Simulation summary

* LaPt3Al2 [P6/mmm], +4.5% shear strain between [0001] and [11-20]: HSE12s calculated band gap 0.00 eV
* InAl2P3 [P3m1]: r2SCAN lattice constant a 3.967 Å, cell length c 9.741 Å, ρ 3.273 g/cm^3, average nearest-neighbor distance ⟨d_NN⟩ 2.391 Å, shortest Al–neighbor distance in the first coordination shell 2.351 Å, first-shell Al bond distance (max.) 2.409 Å
* CoNaF₆ [R-3]: SCAN+rVV10 net spin moment 0.25 μB per atom
* SnCuAu₂ [R3m], -1.5% biaxial strain in the (10-10) plane, other dimensions held: r2SCAN near-Fermi-level density of states (DOS, window half-width ≈ 0.2 eV) 0.320 states/eV per atom, average electron speed at the Fermi level 10.48 10⁵ m/s, strain energy E_s 6.292 meV atom⁻¹, average of the two in-plane principal stresses (tension taken as positive) -3.604 GPa
* ordered ZrAs₀.₅P₀.₅ [R3m]: MACE-MPA-0 (machine-learned potential) elastic stiffness c44 104.0 GPa, Poisson's ratio (Voigt–Reuss–Hill average) 0.228, longitudinal wave speed c_L in a polycrystal 6.216 km s⁻¹, v_t (polycrystal) 3.692 km s⁻¹, Debye temperature from elastic wave velocities 452.7 K
* IrSrGe₂ [R-3m], on the lattice of SrNiGe2: PBEsol near-Fermi-level density of states (DOS, window half-width ≈ 0.2 eV) 0.457 states/eV per atom, average electron speed at the Fermi level 4.917 10⁵ m/s, direction-averaged Drude plasma frequency 4.268 eV, intraband plasma frequency ω_p (E ∥ ab) 5.047 eV, unscreened plasma frequency along c 1.922 eV, bulk resistivity × MFP, directional mean 16.13 10⁻¹⁶ Ω m²
* Ni₃RhLu₂ [R-3m]: PBEsol near-Fermi-level density of states (DOS, window half-width ≈ 0.2 eV) 0.926 states/eV per atom, G_Hill 59.54 GPa, Hill-averaged Young's modulus 158.5 GPa, elastic stiffness c11 241.3 GPa, elastic stiffness c12 122.4 GPa, elastic stiffness c13 108.1 GPa
* Zn₂HgCdTe₄ [Cm]: r2SCAN directionally averaged hole effective mass (harmonic mean) 0.165 m_0, maximum zone-centre vibrational frequency of the computational cell 175.3 1/cm, mixing energy relative to HgZnTe₂ and CdZnTe₂ in the Cm structure 0.639 meV atom⁻¹